DFT results

At the r2SCAN, averaged at 300 K level, Ga3AsS3 [Pc] shows a mean hole effective mass mh* of 1.28 mₑ.
According to r2SCAN, averaged at 300 K, HgMnS2 [P-4m2] has a mean hole effective mass mh* of 2.74 mₑ.
At the r2SCAN, averaged at 300 K level, beta-TeO3 shows a mean hole effective mass mh* of 3.48 mₑ.
At the r2SCAN+D4, averaged at 300 K level, grumiplucite (Bi2HgS4) [C2/m] shows a mean hole effective mass mh* of 0.64 mₑ.